First-principles data

| Formula | Space group | System | Method | Remark | Result |
|---|---|---|---|---|---|
| melt-quenched amorphous InGaZnO$_4$ (quench rate 270 K/ps) | - | O atom (neighbours Ga at 1.84 Å (which has 4 O), Ga at 1.91 Å (4 O), Ga at 1.96 Å (4 O)), defect-free, quenched sample 3 | r2SCAN ΔSCF | not checked against measurements; a learned potential made the glass | O 1s XPS binding energy shift vs. the mean over O atoms in the defect-free film 1.15 eV |
| α-cristobalite SiO$_2$(101) surface with 4.9 single silanol groups per nm² | - | O atom (in Cl2H2MoNO; bonded to Mo) of the adsorbed product of the step O-MoOCl3* + NH3 → O-MoOCl2(NH2)* + HCl (earlier: MoOCl4 binds at O-H and loses Cl as HCl), coverage 0.61 per nm² | r2SCAN ΔSCF on r2SCAN+rVV10 geometries | not checked against measurements; the product may have lower forms | O 1s core-electron binding energy shift (ΔCEBE) relative to O bound to Mo in an isolated MoOCl$_4$ molecule -1.06 eV; O 1s BE shift, initial-state part (reference: O bonded to Mo in gas-phase MoOCl$_4$) -0.53 eV; final-state term of ΔBE(O 1s) vs. gas-phase MoOCl$_4$ (reference O bonded to Mo) -0.53 eV |
| monoclinic HfO$_2$(-111) hydroxylated to 2.3 bridged and 2.3 terminal OH groups/nm² | - | O atom (bonded to H and P; donating an H bond to O; O-P 1.56 Å) of intact adsorbed BuPO3H2, coverage 0.76 per nm² | HSE06 ΔSCF on r2SCAN+rVV10 geometries | not checked against measurements; at best metastable, as a reacted form is lower | core-level O 1s binding-energy shift (relative to O bonded to H and P in gaseous BuPO3H2) -1.60 eV |
| amorphous In-Zn-O with In:Zn = 2:1 | - | O atom (neighbours Zn at 2.04 Å (which has 5 O), In at 2.08 Å (5 O), In at 2.14 Å (6 O), Zn at 2.22 Å (5 O)), defect-free, quenched sample 1 | r2SCAN ΔSCF | not checked against measurements; a learned potential made the glass | O 1s XPS binding energy shift vs. the mean over O atoms in the defect-free film -0.48 eV |
| clean (010) surface of β-Ga$_2$O$_3$ | - | O atom (in ClMoO2; bonded to Mo) of the adsorbed product of the step MoO2Cl2 → MoO2Cl* + Cl*, coverage 0.73 per nm² | HSE06 ΔSCF on r2SCAN+rVV10 geometries | not checked against measurements; the surface is metastable, as it has a lower form; the product may have lower forms; less sure, as electrons probably drifted into a level that the hole pulls down | O 1s core-electron binding energy shift (ΔCEBE) relative to O bound to Mo in an isolated MoO$_2$Cl$_2$ molecule -0.90 eV |
| SiO2 on Si(001) (model 2) | - | O atom (bonded to 2 Si at 1.61 to 1.62 Å with an angle of 159°; 3.5 Å from the defect's centre; 0.2 Å into the Si from the interface) at a Si dangling bond (backed by three O) (charge 0; spin moment 1 μB; 2.6 Å into the amorphous SiO2 from the interface) in a stack | PBEsol ΔSCF on HSE06 geometries | atoms' shifts narrowly missed their lab check; one small model of the interface; the mean of any spin-split line; includes this model's interface dipole | O 1s CLS vs. mean BE inside defect-free a-SiO$_2$ -1.12 eV |
| orthorhombic Hf$_{0.5}$Zr$_{0.5}$O$_2$ sandwiched between W(001) electrodes | - | O atom (bonded to 2 Zr at 2.10 to 2.13 Å and 2 Hf at 2.15 to 2.35 Å; 4.4 Å into the orthorhombic Hf0.5Zr0.5O2 from the electrode's outer plane that the polarization points away from) in a stack | LAK ΔSCF on r2SCAN geometries | atoms' shifts narrowly missed their lab check; one small model of the interface; the shift's zero is unsure by a few tenths of an eV | ΔE$_B$(O 1s) relative to the average at 3–5.5 Å from the metal in orthorhombic Hf$_{0.5}$Zr$_{0.5}$O$_2$ 0.54 eV |
| α-aluminium oxide | R-3c | $\mathrm{O_{i}}$-$\mathrm{O_{i}}$ complex, charge 0, atom: O with 4 Al at 1.80 to 2.12 Å and 1 O at 2.19 Å, 2.5 Å from the defect | r2SCAN ΔSCF | such values missed their lab check | change in oxygen 1s binding energy from its perfect-crystal value -0.59 eV; O 1s BE shift due to initial-state effects, relative to the perfect lattice -0.56 eV; final-state contribution to the O 1s core-level shift relative to the perfect crystal -0.03 eV |
| hydroxyl-covered hexagonal La$_2$O$_3$(0001) bearing 10.0 OH groups per square nanometer | - | O atom (in ClMoO2; bonded to Mo, and to La of the surface; accepting an H bond from O) of the adsorbed product of the step O-H* + MoO2Cl2 → O-MoO2Cl* + HCl, coverage 0.83 per nm² | HSE06 ΔSCF on r2SCAN+rVV10 geometries | its lab check passed, but had no case like this; one of several forms of this termination; the surface is metastable, as it has a lower form; the substrate's O line converged slowly; the product may have lower forms; a little less sure, as it converged slowly | O 1s relative binding energy (substrate line set to zero) 2.30 eV |
| polar-oriented GaN with SiO$_2$ overlayers | - | O atom (bonded to 1 Si at 1.64 Å and 2 Ga at 1.94 to 2.10 Å; 0.6 Å into the amorphous SiO2 from the interface at the Ga face (0001) of GaN) in a stack | r2SCAN ΔSCF on HSE06 geometries | atoms' shifts narrowly missed their lab check; one small model of the interface | O 1s binding energy shift relative to the average inside the amorphous SiO$_2$ -0.75 eV |
| metal-insulator-metal stack (amorphous HfO$_2$, TiN(001) electrodes, O excess of 5.2 atoms/nm²) | - | O atom (bonded to 3 Hf at 2.03 to 2.23 Å; 2.6 Å from the defect's centre; 4.5 Å into the amorphous HfO2 from the electrode's outer plane) at an O vacancy (4.2 Å into the amorphous HfO2 from the electrode's outer plane) in a stack | LAK ΔSCF on r2SCAN geometries | atoms' shifts narrowly missed their lab check; one small model of the interface; the stack has a lower, rebuilt form; includes a wider rearrangement of the stack; atoms move off their sites; the defect has rebonded away from its first site; the shift's zero is unsure by a few tenths of an eV | E$_B$(O 1s) − ⟨E$_B$⟩(O 1s in defect-free amorphous HfO$_2$, 3–5.5 Å from the metal) 0.54 eV |
| amorphous In-Ga-Zn oxide (In:Ga:Zn = 1:3:6) | - | O atom (neighbours Ga at 1.85 Å (which has 4 O), Zn at 2.00 Å (4 O), Zn at 2.03 Å (3 O), In at 2.32 Å (5 O); 2.37 Å from the defect) at an O vacancy holding one H (charge -1; as H on metal; the missing O was bonded to 2 Ga and 2 Zn; nearest metals Ga at 1.8 Å, Ga at 2.2 Å, Zn at 2.4 Å, Zn at 2.6 Å and Zn at 2.9 Å) | HSE06 ΔSCF on r2SCAN geometries | not checked against measurements; a learned potential made the glass; metals trap two of the electrons, and in HSE06 such forms are almost never as stable as charge +1; without the cell's charged background, about 0.2 eV higher per unit of positive charge | O 1s XPS binding energy shift vs. the mean over O atoms in the defect-free film -0.09 eV |
| bare monoclinic ZrO2(-111) | - | O atom (bonded to C, and to Zr of the surface; O-C 1.17 Å, O-surface Zr 2.44 Å; one of 2 alike) of intact adsorbed Mo(CO)6, coverage 0.75 per nm² | HSE06 ΔSCF on r2SCAN+rVV10 geometries | not checked against measurements | core-level O 1s binding-energy shift (relative to O bonded to C in gaseous hexacarbonylmolybdenum) -1.84 eV |
| amorphous InGaZnO_x (In/Ga/Zn molar ratio 1/2/1) | - | O atom (of those within 4 Å) whose 1s level changes most at an O vacancy holding one H (charge -1; with two electrons trapped on metals) | LAK ΔSCF on r2SCAN geometries | not checked against measurements; a learned potential made the glass; without the cell's charged background, about 0.2 eV higher per unit of positive charge; some sites may ionize in a larger cell; some sites aren't minima in HSE06; some sites include a lasting rearrangement of the glass; most sites are probably less stable than at charge +1 | O 1s BE shift vs. the defect-free film's O mean (average of 12 sites) -0.30 eV; lowest O 1s core-level shift among 12 sites, relative to the mean O 1s binding energy of the defect-free film -1.01 eV; XPS binding-energy shift of O 1s from the oxygen average in the defect-free film (highest value among 12 sites) 0.31 eV |
| a-Al$_2$O$_3$ on monolayer MoS$_2$ | - | O atom (bonded to 1 H at 0.97 Å and 2 Al at 1.76 to 1.96 Å; 2.1 Å into the amorphous Al2O3 from the interface) in a stack | HSE06 ΔSCF on HSE06+D3(BJ) geometries | atoms' shifts narrowly missed their lab check; one small model of the interface | O 1s binding energy shift relative to the average inside the amorphous Al$_2$O$_3$ 1.01 eV |
| Mo(110)-(2×1) with 0.5 ML of O in threefold hollow sites | - | O atom (bonded to C, and to 2 Mo of the surface) of intact adsorbed EtCOOH, coverage 0.89 per nm² | RPBE ΔSCF on r2SCAN+rVV10 geometries | not checked against measurements | core-level O 1s binding-energy shift (relative to O bonded to C in gaseous EtCOOH, after adding the adsorbate-free surface's work function) -0.27 eV |